ErMn6Sn4Ge2 (P6/mmm) by DFT-PBE => E_f -0.2 eV atom⁻¹
AsBNP (P3m1) by revPBE+D3(BJ) => E_f 0.3 eV atom⁻¹